First-principles data

formula & space group & theory & result \\
\hline
Cl$_8$Cu$_2$LiU & P-1, No. 2 & r2SCAN+U shifted to the HSE06 gap & calculated onset above band gap 0.00 eV; onset of direct absorption at 10 per μm 1.77 eV; direct absorption at 589 nm 13 per μm; efficiency of an ideal solar cell 0.5 μm thick by direct absorption 27.2 % \\
Sc11Sb3O24 & P1 & r²SCAN & r2SCAN gap without the coupling 3.65 eV \\